First-principles data

We ran r2SCAN meta-GGA on Sc4NS (C2/m) and found that its density of electronic states g(E) within roughly 0.4 eV on either side of the Fermi level is 0.623 states/eV per atom.
We ran HSE06 hybrid DFT on the (100) surface of CuTa2O6 (Imm2) (11.3 Å film) and found that its magnetic moment is 0.11 Bohr magnetons per atom.